Simulation summary

r2SCAN meta-GGA run on m-HfO2, S atom occupying an O lattice site, in its lowest form at each charge (remark: not checked against measurements) finished: relaxation volume ΔV_rel of the 0 charge state = 3.3 Å3, rate of change of formation energy with (001) in-plane biaxial tensile strain at charge 0 = -278 meV/%, ∂E_form/∂ε for [100] uniaxial loading with free lateral relaxation, tensile strain positive, charge 0 = -9 meV/%
r2SCAN meta-GGA run on alpha-quartz GeO2 (P3121), vacancy of Ge, in its lowest form at each charge (remark: depends on the cell's size; not checked against measurements) finished: relaxation volume ΔV_rel of the 0 charge state = -4.9 Å3, rate of change of formation energy with (001) in-plane biaxial tensile strain at charge 0 = -94 meV/%, strain sensitivity of the defect formation energy under [100] uniaxial tensile stress, signed minimum over orientations (q = 0) = -80 meV/%, strain derivative of the defect formation energy for uniaxial stress along [100] (tensile strain positive), charge state 0, maximum over defect orientations = 18 meV/%
DD-r²SCAN run on wurtzite ZnO (P63mc), As on Zn's site, in its lowest form at each charge (remark: not checked against measurements) finished: relaxation volume at charge +3, Fermi level at the top of the valence band = 14.2 Å3, relaxation volume of the defect with charge +3, electron chemical potential at the CBM = 21.6 Å3, biaxial strain coefficient of the formation energy ((001) plane, tensile strain positive) in charge state +3, Fermi energy at the valence-band maximum = -188 meV/%, rate of change of formation energy with axial tensile strain, stress applied along [100] only, charge +3, electron chemical potential at the valence band maximum = -51 meV/%
HSE06 hybrid DFT run on GaN, complex of F at an interstitial site and a Li atom occupying a Ga lattice site, in its lowest form at each charge (remark: the pair may not be bound; not checked against measurements) finished: relaxation volume at charge -3, Fermi level at the top of the valence band = 12.0 Å3, relaxation volume of the defect with charge -3, electron chemical potential at the CBM = -6.3 Å3, biaxial strain coefficient of the formation energy ((001) plane, tensile strain positive) in charge state -3, Fermi energy at the valence-band maximum = -152 meV/%, rate of change of the formation energy with uniaxial-stress tensile strain along [100], q = -3, Fermi energy at the valence band edge, lowest value over orientations = -60 meV/%, max. dE_f/dε over orientations (uniaxial stress ∥ [100], tensile ε > 0, q = -3, EF = E_VBM) = -48 meV/%
GGA-PBEsol run on khatyrkite (CuAl2), Ru atom occupying a Cu lattice site (remark: not checked against measurements) finished: Ω_rel = 3.3 Å3, biaxial strain coefficient of the formation energy, (001) plane, tensile strain positive = -37 meV/%, slope of defect formation energy vs. axial tensile strain, uniaxial stress in the [100] direction = -12 meV/%
HSE06 hybrid DFT run on zircon-type ZrSiO4, missing O atom, in its lowest form at each charge (remark: not checked against measurements) finished: relaxation volume at charge +2, Fermi level at the top of the valence band = 2.4 Å3, relaxation volume of the defect with charge +2, electron chemical potential at the CBM = 11.2 Å3, biaxial strain coefficient of the formation energy ((001) plane, tensile strain positive) in charge state +2, Fermi energy at the valence-band maximum = -41 meV/%, rate of change of the formation energy with uniaxial-stress tensile strain along [100], q = +2, Fermi energy at the valence band edge, lowest value over orientations = -106 meV/%, max. dE_f/dε over orientations (uniaxial stress ∥ [100], tensile ε > 0, q = +2, EF = E_VBM) = 67 meV/%
r2SCAN meta-GGA run on theta-TaN (P-6m2), missing Ta atom (remark: not checked against measurements) finished: Ω_rel = -3.6 Å3, defect-induced change in total magnetic moment = 1.5 μB, biaxial strain coefficient of the formation energy, (001) plane, tensile strain positive = -27 meV/%, slope of defect formation energy vs. axial tensile strain, uniaxial stress in the [100] direction = -10 meV/%
HSE06 hybrid DFT run on 4H-SiC, Fe at an interstitial site, in the lowest form on its migration path (remark: a rival form or path lies close; not checked against measurements) finished: relaxation volume at charge +2, Fermi level at the top of the valence band = 5.0 Å3, relaxation volume of the defect with charge +2, electron chemical potential at the CBM = 5.7 Å3
r2SCAN meta-GGA run on cubic Y2O3 (Ia-3), complex of H at an interstitial site and a Si atom occupying an Y lattice site, in its lowest form at each charge (remark: not checked against measurements) finished: relaxation volume ΔV_rel of the 0 charge state = 0.9 Å3, rate of change of formation energy with (001) in-plane biaxial tensile strain at charge 0 = -9 meV/%, strain sensitivity of the defect formation energy under [110] uniaxial tensile stress, signed minimum over orientations (q = 0) = -29 meV/%, strain derivative of the defect formation energy for uniaxial stress along [110] (tensile strain positive), charge state 0, maximum over defect orientations = 22 meV/%
DD-r²SCAN run on alpha-Al2O3 (R-3c), Be atom occupying an Al lattice site, in its lowest form at each charge (remark: not checked against measurements) finished: relaxation volume at charge -1, Fermi level at the top of the valence band = -0.2 Å3, relaxation volume of the defect with charge -1, electron chemical potential at the CBM = -8.3 Å3, biaxial strain coefficient of the formation energy ((001) plane, tensile strain positive) in charge state -1, Fermi energy at the valence-band maximum = -20 meV/%, rate of change of formation energy with axial tensile strain, stress applied along [100] only, charge -1, electron chemical potential at the valence band maximum = -7 meV/%
GGA-PBEsol run on B2 NiAl (Pm-3m), Cr atom occupying an Al lattice site (remark: not checked against measurements) finished: Ω_rel = 0.1 Å3, site-projected magnetic moment at the solute, μ_solute = 2.4 μB, defect-induced change in total magnetic moment = 3.0 μB, biaxial strain coefficient of the formation energy, (001) plane, tensile strain positive = -1 meV/%, slope of defect formation energy vs. axial tensile strain, uniaxial stress in the [100] direction = 0 meV/%
r2SCAN meta-GGA run on sphalerite (ZnS), missing S atom, in its lowest form at each charge (remark: not checked against measurements) finished: relaxation volume ΔV_rel of the 0 charge state = -19.6 Å3, rate of change of formation energy with (001) in-plane biaxial tensile strain at charge 0 = 77 meV/%, strain sensitivity of the defect formation energy under [110] uniaxial tensile stress, signed minimum over orientations (q = 0) = 18 meV/%, strain derivative of the defect formation energy for uniaxial stress along [110] (tensile strain positive), charge state 0, maximum over defect orientations = 61 meV/%